4H-SiC, V_C–P_C complex, 4H polytype, charge 0, spin 1/2, on the hexagonal site of C and the quasi-cubic site of C, about Cs symmetry, nucleus: Si with 4 C at 1.88 to 1.89 Å, 3.11 Å from the atom with the most spin, mean of 2 alike; DD-PBE0 on HSE06 geometries (remark: this charge is never the stable one); spin-up minus spin-down electron count in the atom's Voronoi cell: 0.006 electrons
diamond cubic Si (space group Fd-3m, no. 227), Fᵢ–Zn_Si complex, charge +1, spin 1, about Cs symmetry, nucleus: Si with 3 Si at 2.32 to 2.34 Å and 1 Zn at 2.44 Å, with the most spin; HSE06 hybrid DFT (remark: the ground state is unsure; not fully relaxed; sensitive to the k-mesh); spin-up minus spin-down electron count in the atom's Voronoi cell: 0.264 electrons; spin-up minus spin-down s occupation in the atom's PAW sphere: 0.007 electrons; Np↑ − Np↓ in the atom's PAW sphere: 0.110 electrons; d-orbital spin population in the atom's PAW sphere: 0.004 electrons
beta-Si₃N₄, point defect C_Si, charge +1, spin 1/2, about Cs symmetry, nucleus: Si with 4 N at 1.73 to 1.75 Å, 3.35 Å from the atom with the most spin, mean of 2 alike; PBEsol on HSE06 geometries; spin-up minus spin-down electron count in the atom's Voronoi cell: 0.002 electrons
monoclinic HfO₂, point defect Niᵢ, charge -1, spin 1/2, about C1 symmetry, nucleus: Hf with 7 O at 2.10 to 2.26 Å and 1 Ni at 2.71 Å, 2.71 Å from the atom with the most spin; r2SCAN on HSE06 geometries (remark: this charge is never the stable one); spin-up minus spin-down electron count in the atom's Voronoi cell: 0.029 electrons